Simulation summary

According to HSE, the (010) surface of monoclinic BaC2 (C2/c, no. 15) (9.4-Å-thick slab) has a calculated band gap of 3.20 eV.
According to GGA-PBEsol, tetragonal Ba2N4Sc (I4/mmm, no. 139) has a volume of 17.3 Å³ per atom.
At the GGA-PBEsol level, Ni6In2SnSb (P-6m2) shows a volume of 15.2 Å³ per atom.
According to HSE, the (100) surface of tetragonal CaGaRh2Si (P4/nmm, no. 129) (4.1-Å-thick slab) (remark: doubtful: it includes the strain energy of another functional's geometry) has a surface energy of 1.38 J/m².
According to TASK, orthorhombic As2Ga5P3 (Imm2, no. 44) has a hole mass (harmonic mean over directions) of 0.231 m_e.
At the DFT-LDA level, the V_Rb^{×} defect (4-fold site) in monoclinic IrO4Rb4 (C2/m, no. 12) (36 atoms per supercell, pure elements as reference) (remark: doubtful: it includes the strain energy of another functional's geometry) shows a defect formation energy of 1.92 eV.
According to r2SCAN+rVV10+SOC, the Ag_Pd defect in rhombohedral Mg4Pd3 (R-3, no. 148) (1 out of 12) (remark: doubtful) has a density of states within about 0.4 eV of the Fermi level of 0.359 states/eV per atom.
At the HSE level, rhombohedral C2CrN3Ti4 (R3m, no. 160) shows a largest spin moment on one atom of 2.519 μB.
According to r²SCAN, the Cl_Se defect in tetragonal CdHg3Se4 (I-42m, no. 121) (1 out of 16) has a lattice constant a of 6.220 Å, a lattice constant c of 12.35 Å, a mean distance from the doped site to its 4 nearest neighbours of 2.963 Å and a change in volume per atom of 1.444 %.
At the r²SCAN level, MoNbAs3 (C2/m) shows a lattice constant a of 13.96 Å, a lattice constant b of 3.303 Å and a lattice constant c of 10.06 Å.
According to r2SCAN+D3(BJ)-ATM, trigonal N2OTi6 (P-31m, no. 162) has a calculated band gap of 0.00 eV.
According to optB86b-vdW, a neutral Bi-on-Ac antisite in Na2AcBiSe4 (P2/m) (32-atom cell, from the pure elements) (remark: doubtful: it includes the strain energy of another functional's geometry) has a defect formation energy of 3.98 eV.